Computed values

crystal & symmetry & case & method & result & observed \\
\hline
orthorhombic barium orthosilicate & - & p-type carriers & r2SCAN with spin–orbit coupling & (PF/τ)_max (300 K) 18 ×10¹⁰ W/(m K² s); (PF/τ)_max (600 K) 25 ×10¹⁰ W/(m K² s); (PF/τ)_max (900 K) 25 ×10¹⁰ W/(m K² s) & - \\
Cu2MgSiS4 & I-42m & - & r²SCAN & average vibrational frequency of the copper atoms 115 cm⁻¹; average vibrational frequency of the magnesium atoms 244 cm⁻¹; average vibrational frequency of the silicon atoms 382 cm⁻¹; average vibrational frequency of the sulfur atoms 278 cm⁻¹ & - \\
Ca$_{2}$Pt$_{3}$O$_{8}$ & C2/m, No. 12 & temp. 600 K & r²SCAN & κ$_{ph}$ ∥ a 5.2 W m-1 K-1; lattice thermal conductivity κ$_{l}$ in the b direction 10 W m-1 K-1; LTC along the c-axis 10 W m-1 K-1 & - \\
hexagonal rubidium hexafluoromanganate(IV) & - & temp. 300 K & r2SCAN+U & κ$_{ph}$ ∥ a 0.84 W m-1 K-1; lattice thermal conductivity κ$_{l}$ in the b direction 0.84 W m-1 K-1; LTC along the c-axis 0.67 W m-1 K-1 & - \\
α-strontium aluminate & - & - & r²SCAN & n for E ∥ (θ = 21° from z, φ = 180° from x) 1.654; refractive index n$_{b}$ (E ∥ b) 1.660; n for E ∥ (θ = 69° from z, φ = 0° from x) 1.664 & refractive index = 1.649 (at 589 nm, least principal value) \\
HgAsP & R3m & - & r2SCAN+rVV10 & energy above the convex hull 62 meV per atom; E$_{coh}$ 2.39 eV per atom; volumetric mass density 6.87 g/cm3; formation enthalpy with spin-orbit coupling 0.084 eV per atom & - \\
Sr$_{2}$CuO$_{2}$Br & R-3m, No. 166 & - & r²SCAN & highest phonon frequency ω$_{max}$ 693 cm⁻¹; highest long-wavelength LO phonon frequency ω$_{LO}$ 693 cm⁻¹; average phonon frequency ⟨ω⟩ 219 cm⁻¹; Debye temp. (from avg. phonon frequency) 421 K; largest phonon band gap 170 cm⁻¹; zero-point energy 40.8 meV per atom & - \\
BaHf$_{2}$O$_{5}$ & C2/m, No. 12 & - & r²SCAN & volume 14.9 Å³/atom & - \\